With DFT-r2SCAN, we obtain for IrSi2 (Fm-3m) a unscreened plasma energy of free electrons of 6.67 eV, a lowest plasmon of 22.30 eV, a plasmonic quality −ε1/ε2 at 633 nm of 1.5, a sunlight absorbed by an opaque piece of 31 %, a daylight through a 10 nm film of 56 % and a mean interband ε2 from 800 to 2500 nm of 31.
With r2SCAN+rVV10, we obtain for InHCl (I4/mmm) a nearest neighbours (H–H) of 0.75 Å, a nearest neighbours (H–Cl) of 2.75 Å and a nearest neighbours (In–Cl) of 2.81 Å.
Calculations on HfCuAu (P4/mmm) with DFT-r2SCAN yield a formation energy of -0.37 eV/atom.
Calculations on C24H31BN9Tl (R3m) with r2SCAN+rVV10 yield a distance to the next valence band of 0.45 eV.